1. InAl<sub>2</sub>BN<sub>4</sub> [Cm, No. 8]: MACE-MPA-0 (machine-learned potential) formation energy per atom -0.71 eV atom⁻¹
2. Ga<sub>3</sub>Al<sub>3</sub>NP<sub>5</sub> [Cm, No. 8]: GGA-PBEsol (remark: doubtful: it includes the strain energy of another functional's geometry) formation energy per atom -0.44 eV atom⁻¹